The reaction Si2H6(g) → SiH3* + SiH3* (dissociative adsorption; the two halves go to facing atoms of two dimer rows) at whichever two nearby dimer atoms give the lowest path (bare Ge and bare Ge) on clean Ge(001)-2×1, strained by +1.5% in its plane (2.64 nm² cell) was studied in rev-vdW-DF2//r2SCAN+rVV10 (remark: not checked against measurements), where its precursor-state adsorption energy before reaction (negative = bound) equals -0.44 eV and its product energy referenced to the separated reactants, at the energetically preferred site found equals -1.61 eV.

Within HSE06-D3(BJ)//r2SCAN+rVV10, the etch step (*NH)3SiF + H(g) → (*NH)2SiHF + *NH• (H• breaking the Si-N back bond, from the Si side; NH in place of three of the site's O neighbours) on α-cristobalite SiO2(101) with 4.9 single Si-OH groups per nm² (lateral cell area of 1.63 nm²) (remark: not checked against measurements) is found to have an adsorption energy of the unreacted molecule (negative = exothermic) of -0.04 eV and an energy change of reaction from isolated reactants to product, best site found of 1.24 eV.